Calculated properties

With PBEsol, we obtain for KScSe$_{2}$ (R-3m) an atomic volume of 25 A^3/atom.